| compound | space group | method | computed Eg^dir [eV] | computed Eg (with SOC) [eV] | computed Eg^dir (with SOC) [eV] |
|---|---|---|---|---|---|
| K₂AtBr₅ | P-1 | HSE | 2.48 | 1.94 | 1.99 |